## a-HfO2 on a-Al2O3, O atom (bonded to 3 Hf at 2.05 to 2.19 Å; 5.0 Å from the defect's centre; 4.3 Å into the amorphous HfO2 from the interface) at an O vacancy (charge +2; 1.7 Å into the amorphous HfO2 from the interface) in a stack
HSE06 hybrid DFT results
remark: one small model of the interface; includes a wider rearrangement of the stack
ground-state IAO charge of O: -0.78 e

## bare C54-TiSi2(001), reaction MoO2Cl2 → MoO2Cl* + Cl* at a full inhibitor layer of acetylacetone (enol) (bound by Hacac → C5H7O2* + H*; 2.6 per nm²), 1.57 nm² cell, gas at 10 Pa
transition-state theory on r²SCAN+rVV10 results
remark: not checked against measurements; from a constrained structure, not a true saddle; other bonds change too; the adsorbed precursor is ionized, so this holds only at about one per cell; the inhibitors move aside, over an unknown barrier; the product can fall back, so it assumes a further step that takes 1 s; the slab has a lower form; the top may be a constrained point on the way into the layer; with estimated vibrations
log10(net TOF / s⁻¹) at 250 °C, without competing reactions: 3.5
log10(net TOF / s⁻¹) at 400 °C, without competing reactions: -0.3
log10(net TOF / s⁻¹) at 550 °C, without competing reactions: -2.8

## oxygen vacancy with 2 incorporated hydrogen atoms near the interface of amorphous HfO2 on amorphous InGa3Zn2O8, 0.1 Å into the amorphous HfO2 from interface 2
HSE06 hybrid DFT results
remark: one site in one model; the defect moves or rebonds away from this site; a lower structure may be missing; includes a wider rearrangement of the stack; not checked against measurements
energy required to remove 2 H as free atoms, with the charge staying at +2: 4.17 eV

## MoO(OH)Cl2(ads) → MoOCl2(ads) + OH(ads) on Mo(111)
rev-vdW-DF2 results
remark: this method missed its lab check
activation energy (Ea) relative to the adsorbed reactant state: 0.46 eV